Computed values

Q: What does hybrid DFT (HSE06) give for F/2H-MoS2 (adatom on a free-standing monolayer, ε_xx = ε_yy = +2%) (remark: not checked against measurements)?
A: The formation energy when neutral (from F2 gas) is -0.29 eV.

Q: What does hybrid DFT (HSE06) give for In_ads on free-standing monolayer penta-PdSe2 (remark: a hybrid suits the metal reservoir poorly; not checked against measurements)?
A: The formation energy when neutral (from solid In) is 0.79 eV.

Q: What does rev-vdW-DF2 give for a single Ta-for-W substitution in a freestanding 2H-WS2 monolayer strained in plane to ε_xx = ε_yy = −2% (remark: depends on the cell's size; a carrier spreads over the cell; not checked against measurements)?
A: The formation energy when neutral (from bcc Ta and bcc W) is -0.28 eV.

Q: What does hybrid DFT (HSE06) give for substitutional Hf on the N site (Hf_N) in freestanding monolayer h-BN (remark: the same atoms are lower as another defect; depends on the cell's size; not checked against measurements)?
A: The formation energy when neutral (from hcp Hf and N2 gas) is 10.64 eV.

Q: What does rev-vdW-DF2 give for Si_Se in free-standing monolayer GaSe (remark: not checked against measurements)?
A: The formation energy when neutral (from diamond-structure Si and solid Se) is 2.63 eV.

Task: estimate the r2SCAN+rVV10 result for substitutional W on the Mo site with an adjacent H adatom in freestanding single-layer 2H-MoTe2 (remark: the same atoms are lower as another defect; a lower bound, as the guest's own compounds aren't counted; not checked against measurements).
Answer: formation energy when neutral (Mo-rich, with W from bcc W and H from H2 gas) 2.25 eV and formation energy when neutral (Te-rich, with W from bcc W and H from H2 gas) 1.59 eV

Q: What does rev-vdW-DF2 give for substitutional Ru on the W site with an adjacent H adatom in freestanding single-layer 2H-WSe2 (remark: the same atoms are lower as another defect; a lower bound, as the guest's own compounds aren't counted; not checked against measurements)?
A: The formation energy when neutral (W-rich, with Ru from hcp Ru and H from H2 gas) is 2.64 eV and the formation energy when neutral (Se-rich, with Ru from hcp Ru and H from H2 gas) is 1.16 eV.